With rev-vdW-DF2, we obtain for the reaction MoCp2Cl2* → MoCp2Cl* + Cl* on Mo(110) precovered with 24.0 B per nm² (1.75 nm² of surface per periodic cell) (remark: the search may have missed a lower arrangement of the layer) a length of the breaking Mo-Cl bond in the transition state of 3.47 Å, a transition-state imaginary-mode wavenumber with immobile slab atoms, sign dropped of 34 cm^-1, a net atomic Bader charges summed over the adsorbate in the transition state of -0.08 e and a ΔZPE‡ (forward) of -0.03 eV. Calculations on the reaction MoCl4* + SiI3* → MoCl3* + SiClI3* on Mo/Si-terminated tetragonal MoSi2(110) with rev-vdW-DF2 yield a length of the breaking Mo-Cl bond in the transition state of 3.45 Å, a forming Cl-Si bond distance at the TS of 2.65 Å, a transition-state imaginary-mode wavenumber with immobile slab atoms, sign dropped of 98 cm^-1, a net atomic Bader charges summed over the adsorbate in the transition state of -1.55 e and a ΔZPE‡ (forward) of -0.02 eV.